First-principles data

[r²SCAN+rVV10] substrate-free HfO2 film with a thickness of 8 cation layers, cut parallel to the (011) plane of the polar Pca21 crystal, polar axis along c, 3 HCl adsorbed on each surface per 37 Å² cell (remark: not checked against measurements; it may have no barrier to the lower form; only metastable): change from the bulk in the spacing between cation layers 1 and 2 (counted from the polarization's positive face) = -4.6 %, change from the bulk in the spacing between cation layers 2 and 3 (counted from the polarization's positive face) = 2.3 %, change from the bulk in the spacing between cation layers 3 and 4 (counted from the polarization's positive face) = 1.2 %, change from the bulk in the spacing between cation layers 4 and 5 (counted from the polarization's positive face) = -0.3 %, change from the bulk in the spacing between cation layers 5 and 6 (counted from the polarization's positive face) = 2.4 %, change from the bulk in the spacing between cation layers 6 and 7 (counted from the polarization's positive face) = 4.1 %
[r²SCAN+rVV10] substrate-free Hf0.5Zr0.5O2 film 8 cation layers thick, cut parallel to the (-101) plane of the monoclinic P21/c crystal, Hf and Zr ordered on alternate planes, bare 2×1 slab (remark: this method missed its lab check): change from the bulk in the spacing between cation layers 1 and 2 (counted from the surface, mean of both faces) = -12.4 %, change from the bulk in the spacing between cation layers 2 and 3 (counted from the surface, mean of both faces) = -5.5 %, change from the bulk in the spacing between cation layers 3 and 4 (counted from the surface, mean of both faces) = 1.6 %, change from the bulk in the spacing between cation layers 4 and 5 (counted from the surface, mean of both faces) = -3.4 %